[RPBE] Ru (space group Fm-3m, #225), sheared along [11-2] on the (111) plane with hydrostatic pressure held at 4 GPa, remaining stresses relaxed, stress and strain referenced to the hydrostatically compressed crystal (remark: not checked against measurements; in r2SCAN an instability sets in before the peak): ideal shear strength τ_max (first peak of true stress vs. strain) = 22.2 GPa, shear strain (engineering) at peak stress = 21 %
[r²SCAN] SrF2 (space group Fm-3m, #225), fluorite structure, (001)[110] shear, other stress components relaxed (remark: this method missed its lab check; in r2SCAN an instability sets in before the peak): ideal shear strength τ_max (first peak of true stress vs. strain) = 6.34 GPa, ratio of ideal shear strength to shear modulus = 0.192